First-principles data

We ran optB88-vdW//rev-vdW-DF2 on Ru(CH2C(CH)CH2)(CO)3 adsorbed on Al/Ru-terminated RuAl(110) (remark: the same calculation in rev-vdW-DF2 missed its lab check; a ligand is bound by another atom than usual) and found that its formation energy (against Ru(s), CH4(g), H2O(g) and H2(g)) is 6.38 eV.
When an O vacancy near the interface of amorphous SiO2 on β-Ga2O3(-201) (1.2 Å into the β-Ga2O3 from interface 2, at a site bonded to 3 Ga + 1 Si, Fermi level at the VBM of β-Ga2O3, against O2 molecules) is calculated with HISS (remark: one site in one model; not converged with the cell's size; not checked against measurements), the formation energy (charge +2) is -1.80 eV.
When oxygen vacancy in amorphous In–Si–O (In:Si = 14:1) (mean over sites, Fermi level at the conduction band minimum, against ½O2) is calculated with HSE06 (relaxed in HSE06) (remark: a learned potential made the glass; not checked against measurements; some of its traps are shallow in r2SCAN, and may ionise in a larger cell), the formation energy (charge 0) is 3.36 eV.
We ran HISS on O_i near the a-HfO2/1L-MoS2 interface (5.5 Å into the amorphous HfO2 from interface 1, bonded to 1 Hf + 1 O at charge +1, bonded to 3 Hf at charge -2, Fermi level at the VBM of monolayer MoS2, against O2 molecules) (remark: one site in one model; includes a wider rearrangement of the stack; the defect moves or rebonds away from this site; its depth differs with its charge; not checked against measurements) and found that its formation energy (charge -1) is 2.58 eV and its formation energy (charge -2) is 3.57 eV.
When HfCpNCl adsorbed on Hf/N-terminated HfN(100) is calculated with optB88-vdW//rev-vdW-DF2 (remark: the same calculation in rev-vdW-DF2 missed its lab check), the formation energy (against Hf(s), CH4(g), HCl(g), NH3(g) and H2(g)) is 0.62 eV.
When a Si vacancy near the interface of SiO2 on the polar faces of 4H-SiC (model 3) (3.2 Å into the 4H-SiC from interface 1, the Si face, (0001), of 4H-SiC against SiO2, at a site bonded to 4 C, Fermi level at the VBM of 4H-SiC, against Si) is calculated with HISS (remark: one site in one model; the defect moves or rebonds away from this site; not checked against measurements), the formation energy (charge +2) is 4.44 eV and the formation energy (charge +1) is 5.72 eV.
We ran optB88-vdW//rev-vdW-DF2 on Al(CH3)I on Al/Cu-terminated η2-CuAl(001) (axis setting b < c < a) (remark: the same calculation in rev-vdW-DF2 missed its lab check) and found that its formation energy (against Al(s), CH4(g), HI(g) and H2(g)) is -1.78 eV.
We ran HISS on Si on Hf's site near the interface of HfO2 on Si(001) (2.9 Å into the amorphous HfO2 from interface 2, the lower (001) face of Si against HfO2, at a site bonded to 6 O, Fermi level at the VBM of Si, against Si and hcp Hf) (remark: one site in one model; includes a wider rearrangement of the stack; not converged with the cell's size; a hybrid's energy for a metal is a doubtful reference; not checked against measurements) and found that its formation energy (charge 0) is 1.90 eV.
When hydrogen interstitial defect in a-In-Si-O, In/Si = 5/1 (mean over sites, Fermi level at the conduction band minimum, against ½H2) is calculated with DD-PBE0 (remark: a learned potential made the glass; not checked against measurements; some of its traps are shallow in r2SCAN, and may ionise in a larger cell), the formation energy (charge -1) is 0.08 eV.
When SiH2I on Si-terminated tetragonal WSi2(112) with 4.8 CH3 nm⁻² preadsorbed (1.24 nm² cell) is calculated with rev-vdW-DF2 (remark: this method missed its lab check on clean surfaces; the surface itself rearranges), the formation energy (against SiH4(g), HI(g) and H2(g)) is -1.18 eV.
When interstitial O atom in the vicinity of the a-HfO2/a-In2O3 interface (0.3 Å into the amorphous HfO2 from interface 2, bonded to 1 Hf + 2 O at charge +2, bonded to 3 Hf at charge -2, Fermi level at the VBM of amorphous In2O3, against O2 molecules) is calculated with hybrid DFT (HSE06) (remark: one site in one model; not checked against measurements), the formation energy (charge +2) is -0.72 eV, the formation energy (charge +1) is 0.32 eV and the formation energy (charge 0) is 0.64 eV.
We ran optB88-vdW//rev-vdW-DF2 on Pt(CO) adsorbed on Si-terminated PtSi(011) (axes b < a < c) precovered with 5.1 Cl per nm² (1.58 nm² cell) (remark: the same calculation in rev-vdW-DF2 missed its lab check on clean surfaces; the surface itself rearranges) and found that its formation energy (against Pt(s), CH4(g), H2O(g) and H2(g)) is 1.71 eV and its change in adsorption energy from the clean surface (positive if weaker) is 0.59 eV.
When a Ga vacancy near the interface of Al2SiO5 on GaN(0001) (6.1 Å into the GaN from interface 1, the Ga face, (0001), of GaN against Al2SiO5, at a site bonded to 4 N, Fermi level at the VBM of GaN, against α-Ga) is calculated with HISS (remark: one site in one model; a hybrid's energy for a metal is a doubtful reference; not checked against measurements), the formation energy (charge 0) is 7.94 eV, the formation energy (charge -1) is 9.68 eV, the formation energy (charge -2) is 11.91 eV and the formation energy (charge -3) is 14.53 eV.
We ran r2SCAN+rVV10//rev-vdW-DF2 on SiHCl2* on Co/Si-terminated CoSi(100) precovered with 3.4 CH2CHCH2/nm² (1.17 nm² cell) (remark: the same calculation in rev-vdW-DF2 missed its lab check on clean surfaces; the layer rearranges into a higher form than its reference, and a lower one may exist; the slab's lower magnetic state isn't used) and found that its formation energy (against HCl(g), SiH4(g) and H2(g)) is -2.90 eV and its change in adsorption energy from the clean surface (positive if weaker) is 0.51 eV.
When an O vacancy near the interface of SiO2 on polar Al0.25Ga0.75N surfaces (2.7 Å into the amorphous SiO2 from interface 2, the N face, (000-1), of Al0.25Ga0.75N against SiO2, at a site bonded to 2 Si, Fermi level at the VBM of Al0.25Ga0.75N, against O2 molecules) is calculated with HISS (remark: one site in one model; not checked against measurements), the formation energy (charge 0) is 6.10 eV.
We ran optB88-vdW//rev-vdW-DF2 on SiI3 adsorbed on Si-terminated hexagonal MoSi2(10-11) (remark: the same calculation in rev-vdW-DF2 missed its lab check; the surface itself rearranges; an adsorbate has partly split) and found that its formation energy (against HI(g), SiH4(g) and H2(g)) is -3.57 eV.
We ran RPBE//rev-vdW-DF2 on the cyclo[CCCHCCH(O)CH] surface species on iridium (100) (remark: the same calculation in rev-vdW-DF2 missed its lab check) and found that its formation energy (against H2O(g), CH4(g) and H2(g)) is 9.99 eV.
When H_i close to the Si(001)–Si2N2O boundary (4.5 Å into the amorphous Si2N2O from interface 2, bonded to 1 N at charge +1, bonded to 1 N at charge -1, Fermi level at the VBM of Si, against H2 molecules) is calculated with DFT (r2SCAN) (remark: one site in one model; its rebonding leaves an atom further out short of a bond; the H stays a proton, with its electrons on the stack's own atoms; its depth differs with its charge; not checked against measurements), the formation energy (charge -1) is 1.68 eV.
We ran DD-PBE0 on interstitial O2 in a-InGaZnO with In:Ga:Zn = 2:1:2 (at a site beside a void where it rests at charge 0 as a triplet O2 molecule, with O bonded to no metal, and O bonded to no metal, Fermi level at the conduction band minimum, against O2 gas) (remark: a learned potential made the glass; not checked against measurements, and a related check on crystals missed; without dispersion; one site in one model) and found that its formation energy (charge -1) is 0.54 eV and its formation energy (charge -2) is -0.87 eV.
We ran r2SCAN+rVV10//rev-vdW-DF2 on Al(N(CH3)2) adsorbed on Al/Rh-terminated RhAl(110) precovered with 5.9 P per nm² (1.01 nm² cell) (remark: the same calculation in rev-vdW-DF2 missed its lab check on clean surfaces; the surface itself rearranges) and found that its formation energy (against Al(s), CH4(g), NH3(g) and H2(g)) is -0.45 eV and its change in adsorption energy from the clean surface (positive if weaker) is -0.53 eV.
When N(CH3)2 adsorbed on Si-terminated TaSi2(10-12) with 11.8 × 10¹⁴ atoms/cm² of predeposited Si (1.53 nm² cell) is calculated with r2SCAN+rVV10//rev-vdW-DF2 (remark: the same calculation in rev-vdW-DF2 missed its lab check on clean surfaces), the formation energy (against CH4(g), NH3(g) and H2(g)) is 0.89 eV and the change in adsorption energy from the clean surface (positive if weaker) is 0.16 eV.
We ran hybrid DFT (HSE06) on an O vacancy in the interfacial region of orthorhombic Hf0.5Zr0.5O2(100) on amorphous Al2O3 (2.8 Å into the orthorhombic Hf0.5Zr0.5O2 from interface 2, at a site bonded to 2 Hf + 2 Zr, Fermi level at the VBM of orthorhombic Hf0.5Zr0.5O2, against O2 molecules) (remark: one site in one model; not checked against measurements) and found that its formation energy (charge +2) is -1.69 eV, its formation energy (charge +1) is 2.13 eV, its formation energy (charge 0) is 6.04 eV, its formation energy (charge -1) is 11.20 eV and its formation energy (charge -2) is 16.66 eV.
We ran hybrid DFT (HSE06) on interstitial O atom in the vicinity of the a-HfO2/a-In3GaZn2O8 interface (0.3 Å into the amorphous In3GaZn2O8 from interface 2, bonded to 1 Hf + 1 In + 1 O at charge 0, bonded to 2 Hf + 1 In at charge -2, Fermi level at the VBM of amorphous In3GaZn2O8, against O2 molecules) (remark: one site in one model; not checked against measurements) and found that its formation energy (charge 0) is 0.87 eV.
When atomic N adsorbate/Pt(111) system is calculated with optB88-vdW//rev-vdW-DF2 (remark: the same calculation in rev-vdW-DF2 missed its lab check), the formation energy (against NH3(g) and H2(g)) is 1.03 eV.
We ran optB88-vdW//rev-vdW-DF2 on atomic H adsorbed on Al/Sc-terminated Al3Sc(111) precovered with 6.9 Sc per nm² (1.16 nm² cell) (remark: the same calculation in rev-vdW-DF2 missed its lab check on clean surfaces; the program warned about an electronic state) and found that its formation energy (against H2(g)) is -1.15 eV and its change in adsorption energy from the clean surface (positive if weaker) is -0.72 eV.
When cyclo[CCHCHCHCHCH] adsorbed on Rh(100) is calculated with r2SCAN+rVV10//rev-vdW-DF2 (remark: the same calculation in rev-vdW-DF2 missed its lab check), the formation energy (against CH4(g) and H2(g)) is 5.42 eV.
We ran hybrid DFT (HSE06) on Cl_i in amorphous InGaZnO4 with a low mass density of 4.75 g/cm³ (at a site where it rests at charge -1 as a chloride ion, with Cl bonded to Zn at 2.25 Å, Fermi level at the conduction band minimum, against ½Cl2) (remark: a learned potential made the glass; not checked against measurements; one site in one model) and found that its formation energy (charge -1) is -1.85 eV.
We ran hybrid DFT (HSE06) on O interstitial near the m-HfO2(001)/a-SiO2 interface (0.1 Å into the monoclinic HfO2 from interface 1, bonded to 1 O at charge +2, bonded to 2 Si at charge -2, Fermi level at the VBM of monoclinic HfO2, against O2 molecules) (remark: one site in one model; includes a wider rearrangement of the stack; its depth differs with its charge; not checked against measurements) and found that its formation energy (charge -1) is 3.14 eV.
When adsorbed Al(CH3)Cl on θ-CuAl2(101) with mixed Al/Cu termination is calculated with RPBE//rev-vdW-DF2 (remark: the same calculation in rev-vdW-DF2 missed its lab check), the formation energy (against Al(s), CH4(g), HCl(g) and H2(g)) is -0.77 eV.
When an adsorbed H atom on the Al-terminated Al3Ta(110) surface precovered with 17.9 Ta atoms/nm² (1.4 nm² cell) is calculated with optB88-vdW//rev-vdW-DF2 (remark: the same calculation in rev-vdW-DF2 missed its lab check on clean surfaces), the formation energy (against H2(g)) is -1.11 eV and the change in adsorption energy from the clean surface (positive if weaker) is -1.16 eV.
When cyclo[CH(SiCl)CHCHCHCH]* on Si/Ti-terminated Ti5Si3(0001) is calculated with optB88-vdW//rev-vdW-DF2 (remark: the same calculation in rev-vdW-DF2 missed its lab check; the program warned about an electronic state; some starts fell apart, so it may be short-lived), the formation energy (against HCl(g), SiH4(g), CH4(g) and H2(g)) is 3.09 eV.
We ran optB86b-vdW on r2SCAN geometries on a neutral vacant Al site in platinum dialuminide (PtAl2) (Fm-3m) (remark: not checked against measurements) and found that its formation energy (against bulk Al) is 2.34 eV.